LiTlSe₂ [P3̄m1] by r2SCAN+rVV10 => net magnetic moment μ 0.0 μB/atom